Task: estimate the DFT-PBE result for MoC (P63/mmc) (at 10 GPa).
Answer: N(E) within ~0.2 eV of EF 0.377 states/eV per atom

Q: What does DFT-r2SCAN give for BaB₂S₄ (Cc)?
A: The electron effective mass is 1.17 mₑ.

Q: What does PBE0@PBE give for ordered Mg₀.₃₇₅Zn₀.₆₂₅O (Cm) (ε_[100] = -1%, uniaxial)?
A: The calculated bandgap energy is 4.1 eV.

Q: What does GFN1-xTB (tight binding) give for ordered Ge₀.₇₅Si₀.₂₅ (P4̄m2) (+2% [001] uniaxial strain, lateral dimensions fixed)?
A: The calculated bandgap energy is 0.2 eV.

Q: What does DFT-PBEsol give for WO₃ (P4/nmm) (remark: doubtful)?
A: The directionally averaged hole effective mass (harmonic mean) is 1.652 mₑ.

Task: estimate the MACE-MPA-0 (machine-learned potential) result for Fe (Fm3̄m).
Answer: Voigt–Reuss–Hill shear modulus 75.60 GPa, Young's modulus (Voigt–Reuss–Hill average) 162.3 GPa and energy relative to bcc 117.7 meV atom⁻¹
As measured, Fe (Im-3m) has a shear modulus of 82 GPa (polycrystal, electrolytic) and a Young's modulus of 197 GPa (298 K).

Q: What does PET-OMat-S (machine-learned potential) give for CaYScTe₂Se₂ (P2/m)?
A: The cell volume per atom is 30 Å³/atom.

Task: estimate the DFT-PBEsol result for La₃FeAl₂O₉ (P4/mmm) (+1.6% (001) biaxial strain).
Answer: N(E) within ~0.4 eV of EF 0.207 states/eV per atom, spin polarization near the Fermi level -65.25 %, E(ε) − E(0) 6.569 meV atom⁻¹ and mean in-plane stress σ∥ (positive = tensile) 6.053 GPa